r2SCAN+rVV10 gives non-polar orthorhombic (Pbcn) HfO2 with La on 12.5% of the cation sites and compensating vacancies on 3.12% of the O sites (clamped to the polar phase's (001) plane at -2% biaxial strain, in its own lowest orientation, one quasi-random Hf28La4O62 cell) an effective coordination number of La of 6.6, a mean bond length of La of 2.399 Å, an effective coordination number of Hf of 5.9, a mean bond length of Hf of 2.087 Å, an effective coordination number of O of 2.9 and a mean bond length of O of 2.104 Å.